{"compound": "amorphous multicomponent oxide with In, Ga and Zn cations in a mole ratio of 3:2:1", "system": "Zn atom (neighbours O at 1.88, 1.92, 2.12 and 2.16 Å; nearest metal Ga at 3.04 Å; 2.79 Å from the defect) at interstitial H (charge +1; as a hydroxyl; nearest metals In at 2.5 Å, Zn at 2.5 Å, Zn at 2.8 Å, In at 2.9 Å and In at 3.0 Å)", "method": "DFT (r2SCAN)", "remark": "not checked against measurements; a learned potential made the glass; without the cell's charged background, about 0.2 eV higher per unit of positive charge; with the core hole its sign may differ", "Zn 1s binding energy shift without final-state effects, relative to the Zn average in the defect-free film [eV]": 0.53, "initial-state chemical shift of the Zn 1s XPS binding energy from the same atom's defect-free value [eV]": 0.34}
{"compound": "zincblende ZnTe", "system": "Nb_Zn center", "method": "r2SCAN+rVV10", "nearest-neighbour Nb–Te distance, charge state +1 [angstrom]": 2.74, "Nb off-site displacement, q = +1 [angstrom]": 0.10, "nearest-neighbour Nb–Te distance, charge state 0 [angstrom]": 2.75, "Nb off-site displacement, q = 0 [angstrom]": 0.18, "nearest-neighbour Nb–Te distance, charge state -1 [angstrom]": 2.76, "Nb off-site displacement, q = -1 [angstrom]": 0.24}
{"compound": "a free-standing (100) film of 6 cation layers cut from body-centred tetragonal (P42/mnm) ZnO", "system": "indexed on a 5.5 × 5.5 × 3.3 Å cell, 2×1 cell, with 2 H2O taken up on each face per 36 Å² cell", "method": "r2SCAN+rVV10", "remark": "not checked against measurements; sensitive to the arrangement of H", "absolute electrostatic potential energy difference between the vacuum regions on either side of the slab [eV]": 0.00, "change in ionization potential relative to the bare film (from the bulk VBM, averaged over both surfaces) [eV]": -0.43}
{"compound": "amorphous gallium zinc oxide with an atomic Ga:Zn ratio of 1:1", "system": "O atom (bonded to 2 Ga and 1 Zn; 3.16 Å from the defect) at an O vacancy with one H 2.5 Å away (charge -1; as H on metal; the missing O was bonded to 1 Ga and 2 Zn; the metals nearest to the vacant site are Ga at 1.6 Å, Zn at 1.7 Å, Zn at 2.2 Å, Ga at 2.9 Å and Ga at 3.3 Å)", "method": "DFT (r2SCAN)", "remark": "such values missed their lab check; a learned potential made the glass; metals trap two of the electrons", "C_Q(¹⁷O) [MHz]": 4.88, "EFG asymmetry parameter η": 0.83}